Calculated properties

- clean Si(001)-(2×1) under −3.0% biaxial strain, reaction AsH3(g) → AsH2* + H* (dissociative adsorption) at the two atoms of one dimer (bare Si and bare Si), in-plane supercell area 2.22 nm²: r²SCAN+rVV10 As-Si bond length of the newly formed bond in the product 2.38 angstrom, H-Si bond length of the newly formed bond in the product 1.49 angstrom
- Si0.5Ge0.5(100)-(2×1), with one H on each dimer atom, reaction Si-H* + AsH3 → Si-AsH2* + H2, 1.22 nm² cell: r²SCAN+rVV10 (remark: one random arrangement of the alloy) length of the new As-Si bond in the product 2.38 angstrom